First-principles data

At the r2SCAN level, Ge (Fd-3m) (in tension along [111], other stresses relaxed) shows a distance between the Ge-Ge neighbours that the load stretches most (at 0% tensile strain) of 2.460 Å, a distance between the Ge-Ge neighbours that the load stretches most (at 1% tensile strain) of 2.476 Å, a distance between the Ge-Ge neighbours that the load stretches most (at 2.5% tensile strain) of 2.501 Å, a distance between the Ge-Ge neighbours that the load stretches most (at 5% tensile strain) of 2.546 Å, a distance between the Ge-Ge neighbours that the load stretches most (at 7.5% tensile strain) of 2.594 Å and a distance between the Ge-Ge neighbours that the load stretches most (at 10% tensile strain) of 2.647 Å.